The Mg–C complex (Mg_Al–C_Al) in alpha-Al2O3 (charge -1, C1 symmetry, local vibrational mode: the 2nd highest of 2) was studied in DFT (r2SCAN), where its fractional contribution of the defect's carbon atom to the kinetic energy of the mode equals 0.68, its fractional contribution to the kinetic energy of the mode from one oxygen atom located 1.41 Å from the defect carbon equals 0.08, its fractional contribution to the kinetic energy of the mode from one oxygen atom located 1.42 Å from the defect carbon equals 0.08, its fractional contribution to the kinetic energy of the mode from one oxygen atom located 1.37 Å from the defect carbon equals 0.03 and its angle between the c axis and the displacement of the defect C atom equals 89 °.
Within transition-state theory on r2SCAN+rVV10, one H2O molecule in non-crystalline MgSiO3 (at one cell's bottleneck, in a ring of 1 Mg, 5 Si and 6 O atoms, centred 1.23 Å from the nearest atom of the undisturbed glass, closest contact H to O 1.51 Å) (remark: not checked against measurements; a learned potential made the glass; bonds of the glass change; for the intact gas, which may also react with the glass; one of the path's saddles is unconfirmed, so the barrier may be too low; a lower path may be missing; uncertain by an order of magnitude or more; a real film may be far more permeable) is found to have a common logarithm of that cell's permeation coefficient in mol/(m s Pa) for a dilute gas at 200 °C of -26.9, a common logarithm of that cell's permeation coefficient in mol/(m s Pa) for a dilute gas at 400 °C of -23.7 and a common logarithm of that cell's permeation coefficient in mol/(m s Pa) for a dilute gas at 900 °C of -20.3.
A Zn atom (with a share of the trapped electrons; neighbours O at 1.98, 2.02 and 2.10 Å; nearest metal Ga at 2.47 Å; 1.61 Å from the defect) at an O vacancy with one H 3.9 Å away (charge -1; as H on metal; the missing O was bonded to 1 Ga and 3 Zn; the metals nearest to the vacant site are Ga at 1.6 Å, Zn at 1.6 Å, Ga at 2.0 Å, Ga at 3.2 Å and Ga at 3.3 Å) in amorphous InGaZnO_x (In/Ga/Zn molar ratio 1/3/2) was studied in r2SCAN ΔSCF (remark: not checked against measurements; a learned potential made the glass; it may ionize in a larger cell; metals trap two of the electrons, and in HSE06 such forms are almost never as stable as charge +1; without the cell's charged background, about 0.2 eV higher per unit of positive charge), where its Zn 2p chemical shift in binding energy, referenced to the average of all Zn sites in the defect-free film equals -0.52 eV.
Pd incorporated on the Ga sublattice (Pd_Ga) in GaAlSb2 (space group P-4m2, tetragonal) (alloy with an ordered atomic arrangement) was studied in r2SCAN+rVV10, where its closest palladium–antimony distance, charge state 0 equals 2.58 Å, its Pd dopant offset from the lattice site at q = 0 equals 0.09 Å, its closest palladium–antimony distance, charge state -2 equals 2.58 Å and its Pd dopant offset from the lattice site at q = -2 equals 0.03 Å.
Within r2SCAN on HSE06 geometries, Ti on Hf's site next to interstitial H in HfZrO4 (space group Pc) (polar orthorhombic phase, Hf and Zr in alternate (001) planes, charge -3, spin 1, about C1 symmetry, nucleus: Ti with 7 O at 2.18 to 2.42 Å, part of the defect and with the most spin) (remark: transition-metal guests' couplings missed their lab check; the orbital term is left out, and may be large; in a test radical the isotropic part was over 25% off the all-electron value) is found to have a ⁴⁷Ti anisotropic hyperfine coupling b (A∥ = a + 2b) of -1.74 MHz.
One impact of a neutral 35 eV Ar atom on Cl-covered GaN(0001), θ = 0.75 per top Ga atom (incident normally, aim point 0.1 Å from the uppermost atom, Cl, path passing Cl 2.1 Å above the top at 0.13 Å and Ga at the top at 0.40 Å, slab at 0 K) was studied in r2SCAN molecular dynamics (remark: one trajectory, not a mean), where its final kinetic energy Ek of the atoms left behind after a 540 fs simulation equals 10.84 eV, its potential-energy increase ΔEp in the final frame, at 540 fs equals 11.09 eV and its energy lost to the surrounding solid (modeled as damping) by the end of the simulation at 540 fs equals 11.31 eV.
The Ti–Si complex (Ti_Zr–Si_Zr) in monoclinic ZrO2 (charge -1, spin 1/2, about C1 symmetry, nucleus: Si with 4 O at 1.64 to 1.71 Å and 1 Ti at 2.84 Å, part of the defect, 2.84 Å from the atom with the most spin) was studied in hybrid DFT (HSE06), where its spin-up minus spin-down electron count in the atom's Voronoi cell equals 0.001 electrons and its l = 0 projected spin population in the atom's PAW sphere equals 0.001 electrons.
gaseous CuCp(C2H4) (name: (cyclopentadienyl)(ethylene)copper) was studied in binary-encounter-Bethe (BEB) theory on G0W0 levels//ωB97X-D3(BJ) (remark: not checked against measurements), where its maximum total EI cross section equals 21.3 Å² and its E(σ_max) for electron-impact ionization equals 82 eV.